Computed values

| compound | symmetry | method | remark | maximum zone-center phonon frequency (no LO-TO splitting) [cm-1] |
|---|---|---|---|---|
| Hf3Zr2N5 | C2/m, monoclinic | SevenNet-0 (machine-learned potential) | without LO-TO splitting | 410 |